Simulation summary

compound; symmetry; system; theory; result
tetragonal Nb8Ni; I4/mmm; -; r²SCAN; "lattice constant a 9.636 Å; c-axis length 3.337 Å; ρ 8.595 g/cm^3; mean nearest-neighbour (NN) spacing 2.782 Å; shortest nearest-neighbor distance 2.773 Å"
Sr2Ir2GaSi; P4mm; Cu substituting for Si, 1 in 4; r²SCAN; "lattice constant a 4.278 Å; c-axis length 7.679 Å; avg. dopant–NN distance (4 neighbors) 2.585 Å; change in cell volume per atom 0.849 %"